First-principles data

At the DD-r²SCAN level, H in an interstitial position paired with an In-on-Hf substitution in monoclinic HfO<sub>2</sub> (spin magnetic moments of 1 and 0 μB in charge states +1 and 0, respectively) shows a total mass-weighted distortion ΔQ (+1/0) of 3.34 amu^½ Å and a max. atomic displacement, +1/0 of 0.23 angstrom.
According to r²SCAN+rVV10, the band of the antisymmetric W-F stretch of F bonded to Ru and W (the lower in wavenumber of 2 such; one mode per cell) at the reacting site before the step WF5* → WF4* + F* (earlier: WF6 dissociates at its bond to F) on clean Ru(0001) (simulation cell of 1.0 nm²) (remark: such values missed their lab check in r2SCAN+rVV10) has a vibrational frequency in the harmonic approximation of 411 cm^-1.
At the harmonic transition-state theory on rev-vdW-DF2 level, SiI<sub>3</sub>N(CH<sub>3</sub>)<sub>2</sub>(a) → SiI<sub>2</sub>N(CH<sub>3</sub>)<sub>2</sub>(a) + I(a) on Ti<sub>5</sub>Si<sub>3</sub>(0001)-Si/Ti (remark: this method missed its lab check on barriers; the program warned about an electronic state; it probably has a faster way to split; the saddle is mainly another motion than the bond's breaking) shows a log10 k<sub>f</sub>(200 °C) in s⁻¹ of 12.0, a log10 k<sub>f</sub>(300 °C) in s⁻¹ of 12.1, a log10 k<sub>f</sub>(400 °C) in s⁻¹ of 12.1, a common logarithm of the rate constant of the back reaction in s⁻¹ per site, at 300 °C and unit coverages of -22.1 and a log10 of the reaction probability per gas-surface collision at 300 °C of 0.0.
At the G0W0@ωB97X-D3(BJ)//ωB97X-D3(BJ) level, gaseous IrOF4 (name: tetrafluorooxoiridium) (remark: not checked against measurements) shows a vertical ionization energy from occupied level 7 (counted from the HOMO, degenerate levels as one) of 15.8 eV, a vertical ionization energy from occupied level 8 (counted from the HOMO, degenerate levels as one) of 16.6 eV, a vertical ionization energy from occupied level 9 (counted from the HOMO, degenerate levels as one) of 16.8 eV, a vertical ionization energy from occupied level 10 (counted from the HOMO, degenerate levels as one) of 17.6 eV, a vertical ionization energy from occupied level 11 (counted from the HOMO, degenerate levels as one) of 18.1 eV and a vertical ionization energy from occupied level 12 (counted from the HOMO, degenerate levels as one) of 18.7 eV.
At the rev-vdW-DF2//r²SCAN+rVV10 level, the reaction O-H* + VCl4 → O-VCl3* + HCl (first ligand exchange) on OH-terminated α-cristobalite SiO<sub>2</sub>(101), 4.9 single SiOH/nm² (surface supercell of 1.63 nm²) (remark: r2SCAN+rVV10 missed its lab check on barriers) shows a transition-state energy relative to the adsorbed state of 0.60 eV, an apparent barrier referenced to separated reactants of 0.09 eV, a barrier for the back reaction of the adsorbed products of 0.34 eV and a ΔE‡_overall, largest rise from any state to a subsequent one, desorption step included of 0.60 eV.
According to harmonic transition-state theory on RPBE//rev-vdW-DF2, Si<sub>2</sub>H<sub>6</sub>(ad) → 2 SiH<sub>3</sub>(ad) on Si-terminated TaSi<sub>2</sub>(10-12), precovered with 6.5 I per nm² (A = 1.53 nm²) (remark: the surface itself rearranges; the layer rearranges into a higher form than its reference, and a lower one may exist; the search may have missed a lower arrangement of the layer; any barrier to entering the layer is left out; no saddle, and the path may rise further) has a common logarithm of the reaction probability per surface collision from the gas phase at 300 °C, layer blocking not included of -31.8.
At the HSE06 level, a Cu-on-Zr substitution in monoclinic ZrO<sub>2</sub> [P2<sub>1</sub>/c, No. 14] (spin magnetic moments of 1 and 0 μB in charge states -2 and -3, respectively) (remark: the host also self-traps holes; such energies were too low in their lab check) shows a vertical photoluminescence energy for hole capture at charge -3 of 3.02 eV and an optical ionization energy (vertical) for hole detrapping from charge -2 of 5.22 eV.
At the r²SCAN molecular dynamics level, one impact of a neutral 25 eV Ar atom on (0001) surface of β-Si<sub>3</sub>N<sub>4</sub> bearing 6.0 NH<sub>2</sub> and 6.0 NH per nm² (θ = 0°, aim point 0.1 Å from the topmost Si atom, impact parameters 0.52 Å to H at 0.9 Å above the top and 0.98 Å to N at the top, T = 0 K, depth positive below the host's topmost atom and negative above) (remark: one trajectory, not a mean) shows a projectile kinetic energy at 1.2 fs of 25.01 eV, a projectile kinetic energy at 7.1 fs of 24.95 eV, a projectile kinetic energy at 13 fs of 24.24 eV, a projectile kinetic energy at 19 fs of 20.44 eV, a projectile kinetic energy at 25.7 fs of 14.28 eV and a projectile kinetic energy at 34 fs of 10.01 eV.